crystal; symmetry; system; functional; surface energy γ [J/m²]
Hg5Se2Te3 (100); I-4m2, #119; 4.5 Å slab; PET-MAD-S 1.6 (machine-learned potential); 0.16
Zr2NiGe2; C2/m; (010) surface, 7.9 Å film; PBEsol; 2.26
NiGeO3 (0001); R-3, #148; 4.5 Å slab; PBEsol; 0.78
MgHfZn2; Fm-3m; (110) surface, 6.9 Å film; r2SCAN; 1.39